Q: What does MS-B86bl give for InSc2YP [P4/mmm, No. 123]?
A: The density of electronic states g(E) within roughly 0.4 eV on either side of the Fermi level is 0.493 states/eV per atom.

Task: estimate the WC result for Sc4PAsSb2 [P2/m].
Answer: density of electronic states g(E) within roughly 0.4 eV on either side of the Fermi level 0.246 states/eV per atom

Task: estimate the r2SCAN+rVV10 result for paramontroseite VO2 [Pnma, No. 62] ((010) in-plane biaxial strain of +2.4%, no out-of-plane cell relaxation).
Answer: density of electronic states g(E) within roughly 0.4 eV on either side of the Fermi level 0.417 states/eV per atom, spin polarisation in the vicinity of the Fermi level 99.95 %, largest on-site spin moment 0.928 μ_B, strain energy 6.863 meV per atom and ⟨σ_∥⟩ (tension positive) 4.264 GPa

Task: estimate the HISS+SOC result for In3SbSe2 [Fmmm].
Answer: density of electronic states g(E) within roughly 0.4 eV on either side of the Fermi level 0.264 states/eV per atom

Task: estimate the optB86b-vdW result for VNb2CN2 [Amm2, No. 38].
Answer: density of electronic states g(E) within roughly 0.4 eV on either side of the Fermi level 0.505 states/eV per atom

Task: estimate the DFT-HSE06 result for Pd3Ta2 [Fmmm, No. 69].
Answer: density of electronic states g(E) within roughly 0.4 eV on either side of the Fermi level 0.523 states/eV per atom

Task: estimate the r2SCAN+D3(BJ) result for Mo3SnS7Te [P3m1] (+1% uniaxial strain along [1-100]).
Answer: density of electronic states g(E) within roughly 0.4 eV on either side of the Fermi level 0.086 states/eV per atom, strain energy 1.085 meV per atom and uniaxial stress σ (positive in tension) 1.751 GPa

Q: What does MS1 give for V2TaN3 [P63mc, No. 186]?
A: The density of electronic states g(E) within roughly 0.4 eV on either side of the Fermi level is 0.475 states/eV per atom.

Q: What does DFT (LDA) give for Au2Fe3MnC2 [Pm, No. 6]?
A: The density of electronic states g(E) within roughly 0.4 eV on either side of the Fermi level is 0.724 states/eV per atom, the spin polarisation in the vicinity of the Fermi level is -52.95 % and the largest on-site spin moment is 2.369 μ_B.

Task: estimate the DFT-PBEsol result for AuBa2 [C2/m, No. 12].
Answer: density of electronic states g(E) within roughly 0.4 eV on either side of the Fermi level 0.891 states/eV per atom and largest normal-mode wavenumber at the simulation cell's Brillouin-zone center 103.3 1/cm

Task: estimate the DFT-PBEsol result for Sn2RuIrLaCa [Pmm2, No. 25].
Answer: density of electronic states g(E) within roughly 0.4 eV on either side of the Fermi level 0.595 states/eV per atom, largest normal-mode wavenumber at the simulation cell's Brillouin-zone center 211.5 1/cm and formation energy referenced to the P4mm phases of CaLaRu2Sn2 and CaLaIr2Sn2 -8.775 meV per atom

Task: estimate the TPSS result for hcp Zr.
Answer: density of electronic states g(E) within roughly 0.4 eV on either side of the Fermi level 1.171 states/eV per atom

Task: estimate the DFT-r2SCAN result for cubic Bi2Pt.
Answer: density of electronic states g(E) within roughly 0.4 eV on either side of the Fermi level 0.345 states/eV per atom

Q: What does optB88-vdW give for Al2ZrZn3Ir6 [Immm, No. 71] ((100)-plane biaxial strain: -0.75%)?
A: The density of electronic states g(E) within roughly 0.4 eV on either side of the Fermi level is 0.238 states/eV per atom.

Task: estimate the MS1 result for Mn2PrGe2 [I4/mmm, No. 139] (remark: doubtful).
Answer: density of electronic states g(E) within roughly 0.4 eV on either side of the Fermi level 0.968 states/eV per atom

Q: What does r2SCAN+D3(BJ) give for TiMo3S6Te2 [P3m1] (-1.5% biaxial strain in the (0001) plane)?
A: The density of electronic states g(E) within roughly 0.4 eV on either side of the Fermi level is 0.162 states/eV per atom, the strain energy is 6.605 meV per atom and the ⟨σ_∥⟩ (tension positive) is -3.662 GPa.

Q: What does AM05 give for NbMg4O5 [I4/m, No. 87]?
A: The density of electronic states g(E) within roughly 0.4 eV on either side of the Fermi level is 0.410 states/eV per atom.

Q: What does TM give for Sn2NbHf3 [Amm2, No. 38]?
A: The density of electronic states g(E) within roughly 0.4 eV on either side of the Fermi level is 0.758 states/eV per atom and the formation energy referenced to the I4/mmm phases of Nb2Sn and Hf2Sn is 25.57 meV per atom.

Q: What does DFT-HSE06 give for VNbTa10 [C2/m, No. 12]?
A: The density of electronic states g(E) within roughly 0.4 eV on either side of the Fermi level is 1.062 states/eV per atom.

Q: What does HSE12 give for Zn3Co6Si2Ge [Cmmm, No. 65]?
A: The density of electronic states g(E) within roughly 0.4 eV on either side of the Fermi level is 0.292 states/eV per atom.

Task: estimate the DFT-r2SCAN result for Ir4Ru2CrTi [P4/mmm, No. 123].
Answer: density of electronic states g(E) within roughly 0.4 eV on either side of the Fermi level 0.791 states/eV per atom and largest normal-mode wavenumber at the simulation cell's Brillouin-zone center 258.9 1/cm

Q: What does DFT-r2SCAN give for AlNiIrTa [R3m, No. 160]?
A: The density of electronic states g(E) within roughly 0.4 eV on either side of the Fermi level is 0.652 states/eV per atom and the largest normal-mode wavenumber at the simulation cell's Brillouin-zone center is 321.8 1/cm.

Q: What does DFT-PBEsol give for CV2 [P-3m1, No. 164]?
A: The density of electronic states g(E) within roughly 0.4 eV on either side of the Fermi level is 0.625 states/eV per atom.

Q: What does DFT-PBEsol give for VTiC [I41md, No. 109]?
A: The density of electronic states g(E) within roughly 0.4 eV on either side of the Fermi level is 0.722 states/eV per atom, the shear modulus (VRH average) is 77.41 GPa, the VRH-averaged elastic modulus E is 203.1 GPa, the elastic constant C11 is 290.9 GPa, the elastic constant C12 is 105.9 GPa and the elastic constant C13 is 157.6 GPa.

Q: What does DFT (LDA) give for InPd9Sb2 [P-3m1, No. 164] (strained +6.75% in shear between [0001] and [1-100])?
A: The density of electronic states g(E) within roughly 0.4 eV on either side of the Fermi level is 0.378 states/eV per atom, the strain energy is 11.30 meV per atom and the σ_shear is 3.267 GPa.

Q: What does WC give for Ru3Cr [Pm-3m, No. 221]?
A: The density of electronic states g(E) within roughly 0.4 eV on either side of the Fermi level is 1.171 states/eV per atom.

Task: estimate the DFT-PBEsol result for WTiSiGe3 [C2].
Answer: density of electronic states g(E) within roughly 0.4 eV on either side of the Fermi level 0.430 states/eV per atom

Task: estimate the HSE12 result for CsCl-type MgAu.
Answer: density of electronic states g(E) within roughly 0.4 eV on either side of the Fermi level 0.220 states/eV per atom and largest normal-mode wavenumber at the simulation cell's Brillouin-zone center 252.9 1/cm

Task: estimate the vdW-DF-cx result for GaPdO2 [R-3m, No. 166].
Answer: density of electronic states g(E) within roughly 0.4 eV on either side of the Fermi level 0.186 states/eV per atom

Q: What does r2SCAN+rVV10 give for Al9Ni2Sr [P6/mmm, No. 191]?
A: The density of electronic states g(E) within roughly 0.4 eV on either side of the Fermi level is 0.325 states/eV per atom.

Q: What does TPSS give for rock-salt TaO?
A: The density of electronic states g(E) within roughly 0.4 eV on either side of the Fermi level is 0.645 states/eV per atom.

Q: What does rVV10 give for Nb2WTaS8 [P3m1, No. 156]?
A: The density of electronic states g(E) within roughly 0.4 eV on either side of the Fermi level is 0.540 states/eV per atom, the shear modulus (VRH average) is 25.25 GPa, the VRH-averaged elastic modulus E is 65.67 GPa, the elastic constant C11 is 180.9 GPa, the elastic constant C12 is 62.05 GPa and the elastic constant C13 is 11.31 GPa.